## GeSiO4 [P2/c], (001) biaxial strain, ε = +2%
DFT-PBE results
lattice constant a: 4.337 Å
lattice constant b: 5.353 Å
lattice constant c: 4.620 Å
density: 5.101 g/cm³
mean distance to the nearest neighbour: 1.805 Å
shortest distance from Ge to its first shell of neighbours: 1.871 Å

## Cu2O [Pn-3m], +1.5% uniaxial strain along [111]
DFT-PBEsol results
calculated smallest direct gap: 0.529 eV
experiment: unstrained Cu2O (Pn-3m): band gap = 2.0 eV (bulk)

## SnGe4Si [P3m1]
MACE-MPA-0 (machine-learned potential) results
lowest optical phonon at the zone centre (negative if imaginary): 51.45 cm⁻¹

## Mn6Zn2CSe [P4/mmm]
DFT-PBEsol results
density of states within about 0.2 eV of the Fermi level: 0.852 states/eV per atom
spin polarisation near the Fermi level: -40.05 %
largest spin moment on one atom: 2.967 μB